First-principles data

DFT-PBE gives Ti4CrC5 (R-3m) (-1.5% biaxial strain in the (0001) plane) (remark: doubtful) a magnetization M of 0.02 μ_B/atom.